Simulation summary

PBEsol run on MgTiZn2, (110) film, about 9 Å thick, with Ag for the outermost Mg finished: avg. NN distance rNN = 2.683 Å, z_max − z_min of the atomic positions = 6.936 Å, nearest-neighbour separation between a substitutional atom and the host film = 2.687 Å
r2SCAN run on Nb-Au-Al compound NbAuAl in P-6m2 finished: a = 4.386 Å, c = 3.037 Å
SCAN+rVV10 run on Fe-Co-Ni-Pd compound Fe3Co8NiPd in Cm finished: net magnetization = 1.82 μ_B/atom
BEEF-vdW run on Mo-Rh-Cu compound MoRh2Cu in I4/mmm, (100)-oriented surface, 7.7 Å thick (remark: doubtful: it includes the strain energy of another functional's geometry) finished: surface energy σ = 2.41 J/m^2
N12 run on Ni-In-Bi compound NiIn6Bi2 in P-62m, (10-10)-oriented surface, 13.8 Å thick finished: electronic DOS in a window of about ±0.2 eV centered on the Fermi energy = 0.459 states/eV per atom
r2SCAN run on Hf6MnVN2 (hafnium manganese vanadium nitride) in Amm2 finished: electronic DOS in a window of about ±0.4 eV centered on the Fermi energy = 0.580 states/eV per atom, spin polarisation in the vicinity of the Fermi level = -14.18 %, G_VRH = 89.97 GPa, Young's modulus E in the Hill approximation = 224.2 GPa, maximum spin magnetic moment on a single atom = 3.667 μ_B, ν (Hill average) = 0.246
WC run on Ba5V5O14 (barium vanadium oxide) in P-3m1, carbon at the oxygen position (2-fold site), 1 out of 14 finished: electronic DOS in a window of about ±0.4 eV centered on the Fermi energy = 0.310 states/eV per atom, spin polarisation in the vicinity of the Fermi level = 61.99 %, total magnetic moment per cell = 4.83 μ_B, maximum spin magnetic moment on a single atom = 1.803 μ_B
r2SCAN run on cubic PdSe2, indium at the palladium position, 1 out of 8 finished: electronic DOS in a window of about ±0.4 eV centered on the Fermi energy = 0.532 states/eV per atom
HSE06 run on Sc-Pt-Sn compound Sc3Pt2Sn3 in P-62m finished: electronic DOS in a window of about ±0.2 eV centered on the Fermi energy = 0.354 states/eV per atom
r2SCAN run on CsCrVCl6 (cesium chromium vanadium chloride) in P312, (11-20)-oriented surface, 9.3 Å thick finished: net magnetization = 0.67 μ_B/atom
r2SCAN run on InSn3Bi in P21/m (remark: doubtful: it includes the strain energy of another functional's geometry) finished: ΔHf = 0.19 eV atom⁻¹
r²SCAN+D3(BJ) run on In3Ga5Se4S4 in P1, arsenic at the sulfur position (site 2 of 4), 1 out of 8 finished: substitution energy = 1.86 eV